We ran harmonic transition-state theory on r2SCAN+rVV10//rev-vdW-DF2 on the reaction MoO(Cp)* → Mo(Cp)* + O* on Mo(110) (remark: the same calculation in rev-vdW-DF2 missed its lab check on barriers; an adsorbate's ring lies on the surface, and has nearly left its metal; the barrier may be too low, as DFT didn't follow the whole path) and found that its log10(k_rev/s⁻¹) at 300 °C, per site at unit coverages is 6.9.

We ran harmonic transition-state theory on optB88-vdW//rev-vdW-DF2 on the dissociation of adsorbed H2 into 2 H adatoms on Ru(0001) with CO preadsorbed at 5.9 nm⁻² (slab area 1.02 × 10⁻¹⁴ cm² per cell) (remark: the same calculation in rev-vdW-DF2 missed its lab check on clean surfaces' barriers) and found that its log10(k_rev/s⁻¹) at 300 °C, per site at unit coverages is 7.9 and its log10(reaction probability per collision from the gas) at 300 °C, site blocking by the layer ignored is 0.0.